| compound | system | functional | remark | result |
|---|---|---|---|---|
| bare alpha-Al2O3 (0001) | O atom (bonded to C, and to Al of the surface; O-C 1.24 Å, O-surface Al 1.95 Å) of intact adsorbed dicobalt hexacarbonyl tert-butylacetylene, coverage 0.73 per nm² | r²SCAN ΔSCF on r²SCAN+rVV10 geometries | not checked against measurements; a bond of the surface opens | initial-state part of the O 1s shift (relative to O bonded to C in gaseous CCTBA) -1.03 eV |
| amorphous Al2O3 on amorphous InGaZn4O7 | O atom (bonded to 3 Zn at 2.00 to 2.07 Å and 1 In at 2.17 Å; 6.0 Å from the defect's centre; 6.9 Å into the amorphous InGaZn4O7 from the interface) at N on O's site with added H (charge +3; spin moment 1 μB; 5.8 Å into the amorphous InGaZn4O7 from the interface) in a stack | PBEsol ΔSCF on HSE06 geometries | atoms' shifts narrowly missed their lab check; one small model of the interface; includes a wider rearrangement of the stack; atoms move off their sites | initial-state component of the O 1s binding-energy shift, referenced to the average peak position inside the pristine a-InGaZn4O7 0.09 eV; core-hole relaxation contribution to the O 1s chemical shift vs. the defect-free a-InGaZn4O7 interior average -0.10 eV |
| La2O3(0001) (hexagonal phase, clean surface) | O atom (bonded to C, and to 2 La of the surface) of intact adsorbed HCOOH, coverage 0.83 per nm² | r²SCAN ΔSCF on r²SCAN+rVV10 geometries | its lab check passed, but had no case like this; the substrate's O line converged slowly; at best metastable, as a reacted form is lower; a bond of the surface opens | ΔBE_initial(O 1s) vs. substrate peak 0.77 eV |
| bare TiN(100) | O atom (in C4H10O3P; bonded to H and P) of reacted BuPO3H2 (split into C4H10O3P (on Ti) and H (on Ti)), coverage 0.56 per nm² | r²SCAN ΔSCF on r²SCAN+rVV10 geometries | not checked against measurements; other products may be lower | initial-state part of the O 1s shift (relative to O bonded to H and P in gaseous BuPO3H2, after adding the adsorbate-free surface's work function) -1.73 eV |
| α-cristobalite SiO2(101) slab with single (Q3) silanols at a coverage of 4.9 nm⁻² | O atom (in C10H10O3Sc; bonded to 2 O) of the adsorbed product of the step O-Sc(C5H5)2* + O3 → O-Sc(C5H5)(C5H5O3)* (earlier: ScCp3 binds at O-H and loses Cp as CpH), coverage 0.61 per nm² | r²SCAN ΔSCF on r²SCAN+rVV10 geometries | its lab check passed, but had no case like this; the product may have lower forms | ΔBE_initial(O 1s) vs. substrate peak 2.77 eV |